{"formula": "InGaZnO4 (amorphous, low density, 5.53 g/cm³)", "case": "O atom (bonded to 1 Ga and 2 Zn; 3.28 Å from the defect) at an O vacancy (charge +2; the missing O was bonded to 1 Ga and 2 Zn; nearest metals Zn at 2.2 Å, Ga at 2.3 Å, Zn at 2.5 Å, Zn at 3.1 Å and Ga at 3.7 Å)", "xc": "HSE06 on r²SCAN geometries", "remark": "such values missed their lab check; a learned potential made the glass", "C_Q(¹⁷O) [MHz]": 5.16}
{"formula": "amorphous In2O3", "case": "O atom (bonded to 4 In; 3.53 Å from the defect) at an O vacancy (charge 0; the missing O was bonded to 4 In; nearest metals In at 1.6 Å, In at 2.1 Å, In at 2.1 Å and In at 2.7 Å)", "xc": "LAK on r²SCAN geometries", "remark": "such values missed their lab check; a learned potential made the glass; it may ionize in a larger cell", "C_Q(¹⁷O) [MHz]": -2.03}